Simulation summary

Q: What does HISS give for tetragonal ordered W0.5Mo1.5Nb [P4/mmm]?
A: The calculated electronic band gap is 0.00 eV.

Q: What does PET-OMat-S (machine-learned potential) give for orthorhombic Au2 Co1 Cu1 Sn2 [Immm] (uniaxially strained by +1.5% along [100]) (remark: not the ground state)?
A: The lowest Γ-point phonon frequency excluding acoustic modes (imaginary reported as negative) is 53.12 cm^-1.

Task: estimate the r²SCAN result for hexagonal zinc telluride [P6422] (biaxial ε∥ = -1.2%, (11-20) plane).
Answer: strain energy 2.538 meV per atom and direction-averaged in-plane stress σip (positive for tension) -1.318 GPa

Q: What does PET-OMat-S (machine-learned potential) give for cubic Ge1 Ir1 Pt1 [F-43m]?
A: The polycrystalline P-wave velocity is 4.338 km/s, the transverse acoustic velocity vT in polycrystalline form is 2.117 km/s and the Debye temperature (elastic) is 278.4 K.

Q: What does PET-MAD-S 1.6 (machine-learned potential) give for monoclinic Br4 In1 Na1 Tl2 [P2/m]?
A: The modulus of rigidity (Hill average) is 7.31 GPa, the Young's modulus (Voigt–Reuss–Hill average) is 19.52 GPa, the Poisson's ratio (Hill) is 0.335, the polycrystalline P-wave velocity is 2.371 km/s, the transverse acoustic velocity vT in polycrystalline form is 1.181 km/s and the Debye temperature (elastic) is 121.4 K.

Task: estimate the PET-OMat-S (machine-learned potential) result for NaAsS2 [C2/c].
Answer: incompressibility 22 GPa

Task: estimate the HSE06 result for orthorhombic Ga1 N8 Sc6 Y1 [Cmmm].
Answer: ρ 4.883 g/cm³, average nearest-neighbour interatomic distance 2.210 Å, cell parameter a 6.350 Å, lattice constant b 9.101 Å, lattice parameter c 6.359 Å and average distance from the Ga site to its 6 nearest neighbors 2.217 Å

Q: What does optPBE-vdW give for trigonal Au5 Cu1 [P-3m1]?
A: The calculated electronic band gap is 0.00 eV.

Q: What does HSE06 give for rhombohedral Bi1 Cs1 S2 [R3m]?
A: The calculated electronic band gap is 1.84 eV.
When Bi1 Cs1 S2 (γ) is measured, the band gap is 1.1 eV.

Q: What does HSE06 give for rhombohedral Ag1 Cu1 Sr2 [R3m]?
A: The near-Fermi-level density of states (DOS, window half-width ≈ 0.2 eV) is 0.465 states/eV per atom.

Q: What does HISS give for Ca2Al2Se5 [P-3m1] (+1.5% biaxial strain in the (0001) plane, other dimensions held)?
A: The calculated electronic band gap is 2.04 eV.

Task: estimate the HSE06 result for Pt6Zn2N [Fm-3m] (remark: without LO-TO splitting).
Answer: maximum zone-center phonon frequency (no LO-TO splitting) 470 cm^-1

Task: estimate the MACE-MPA-0 (machine-learned potential) result for zinc-blende beryllium selenide [F-43m].
Answer: atomic volume 17.8 Å3/atom

Task: estimate the MACE-MPA-0 (machine-learned potential) result for tetragonal Mg2 Pt3 Zr1 [P4/mmm].
Answer: formation energy -0.90 eV per atom

Q: What does PBEsol give for monoclinic F4 K1 Tl3 [Pm] (remark: doubtful)?
A: The hole effective mass (harmonic mean over directions) is 0.932 m₀.

Task: estimate the r²SCAN result for Ba2CuZnGe2 [P-6m2].
Answer: basal-plane ρe-ph at 300 K 26.93 μΩ cm and EPC constant λ 0.299

Task: estimate the PBEsol result for orthorhombic Ga1 Ta3 [Pmmn].
Answer: near-Fermi-level density of states (DOS, window half-width ≈ 0.2 eV) 0.799 states/eV per atom

Task: estimate the r²SCAN result for monoclinic Ge2 Mg1 O6 Ru1 [C2/m].
Answer: Debye temperature (elastic) 505.6 K

Task: estimate the MS-PBEl result for hexagonal Co2 Ir3 Ti3 [P-62m] (uniaxially strained by -2.4% along [0001]).
Answer: calculated electronic band gap 0.00 eV

Task: estimate the HSE06 result for zinc-blende cadmium sulphide [F-43m] (biaxial ε∥ = -1%, (110) plane).
Answer: calculated electronic band gap 1.89 eV
Experiment gives unstrained CdS (cubic, F-43m) a band gap of 2.5 eV (298 K).

Q: What does PBEsol give for B4 magnesium sulfide?
A: The isotropic average of the lattice thermal conductivity tensor at 300 K is 29.67 W m-1 K-1, the in-plane (⊥ c) lattice thermal conductivity at 300 K is 29.28 W m-1 K-1, the phonon thermal conductivity along the c-axis at 300 K is 30.45 W m-1 K-1 and the average κL at 300 K (isotopically pure) is 31.01 W m-1 K-1.

Q: What does HSE06 give for tetragonal Cu1 Pd2 Sn1 [I4/mmm] ((010)-plane biaxial strain: -4.5%, cell clamped out of plane)?
A: The lowest Γ-point phonon frequency excluding acoustic modes (imaginary reported as negative) is 125.6 cm^-1.

Q: What does HSE06 give for AuRhCu2 [P4/mmm] (remark: doubtful: it relaxed to a cell whose proportions differ from the given one's by over 8%)?
A: The lowest Γ-point phonon frequency excluding acoustic modes (imaginary reported as negative) is 42.75 cm^-1.

Q: What does PET-OMAD-S (machine-learned potential) give for orthorhombic Pd1 Si1 Zr1 [Pnma]?
A: The atomic volume is 16.1 Å3/atom.

Q: What does HSE06 give for orthorhombic Fe1 Mn2 Ni4 Pt2 [Immm] (remark: not the ground state; doubtful: it relaxed to a cell whose proportions differ from the given one's by over 8%)?
A: The atomic volume is 13.4 Å3/atom.

Q: What does HSE06 give for Ta3Sb2 [R-3m]?
A: The formation energy is -0.15 eV per atom.

Q: What does PBEsol give for hexagonal C2 Se1 Sn1 Zr4 [P-6m2]?
A: The formation energy is -1.11 eV per atom.

Task: estimate the r2SCAN+D3(BJ) result for VMo2TaS8 [Pmm2].
Answer: cell parameter a 3.213 Å, lattice constant b 12.11 Å, lattice parameter c 5.577 Å, ρ 5.206 g/cm³, average nearest-neighbour interatomic distance 2.390 Å and shortest bond length from V to its first coordination sphere 2.350 Å

Task: estimate the r²SCAN result for Nb3In [Cmmm].
Answer: near-Fermi-level density of states (DOS, window half-width ≈ 0.2 eV) 0.924 states/eV per atom, average electron speed at the Fermi level 4.422 10⁵ m/s, orientationally averaged unscreened plasma frequency 5.758 eV and directionally averaged resistivity–mean free path product 8.182 10⁻¹⁶ Ω m²

Q: What does PBEsol give for RuPt2 [I4/mmm]?
A: The atomic volume is 14.4 Å3/atom.

Task: estimate the HSE06 result for orthorhombic In2 Mg1 [Cmmm].
Answer: calculated electronic band gap 0.00 eV

Task: estimate the PET-OMat-S (machine-learned potential) result for tetragonal Al5 Ni1 [P4/mmm].
Answer: modulus of rigidity (Hill average) 24.84 GPa, Young's modulus (Voigt–Reuss–Hill average) 68.31 GPa, elastic constant C11 138.8 GPa, elastic constant C12 80.81 GPa, elastic constant C13 62.76 GPa and elastic constant C33 131.2 GPa